WC gives Si substituting for Al (site 2 of 2) in BaAl4O7 (C2/c) (1 in 8) (remark: doubtful: it includes the strain energy of another functional's geometry) a substitution energy of 3.01 eV.
PBEsol gives the neutral zinc vacancy (site 3 of 7) in MgZn$_7$O$_8$ (Cm) (32-site supercell) (remark: doubtful: the moment doesn't fit the electron count, so bands are partly filled on this k-mesh) a net spin moment of the cell of 1.734 μB and a largest spin moment on one atom of 0.319 μB.